Task: estimate the r2SCAN+U result for CrThSbO6 (#163).
Answer: formation energy per atom -2.74 eV atom⁻¹

Task: estimate the r²SCAN result for the (02-3) surface of Fe2Co13 (P-1).
Answer: work function φ 5.07 eV

Task: estimate the r²SCAN result for spinel LiTi2O4.
Answer: K0 140 GPa

Task: estimate the r²SCAN result for intermetallic MoRh6Sn (#123).
Answer: net spin moment 0.00 Bohr magnetons per atom